With r2SCAN, we obtain for hafnium replacing zirconium neighboring interstitial fluorine in monoclinic zirconia (charge -1, atom: O with 2 Zr at 2.07 Å, 1 Hf at 2.13 Å and 1 F at 2.45 Å, 2.1 Å from the defect) an O Bader charge q (ground state) of -1.28 e and a change in O Bader charge relative to the perfect crystal of 0.02 e.

With r²SCAN on r²SCAN+rVV10 geometries, we obtain for an O atom (in C4H10AlO3; bonded to H, O and Al; donating an H bond to O) of the adsorbed product of the step O-AlEt2* + O3 → O-AlEt(CH2CH2-OOOH)* (earlier: AlEt3 monomer binds at O-H and loses Et as C2H6) on hydroxyl-terminated α-Al2O3(0001) at a bridging OH coverage of 15.3 nm⁻² (0.73 nm⁻² coverage) (remark: the product may have lower forms) a ground-state q_Bader(O) of -0.76 e.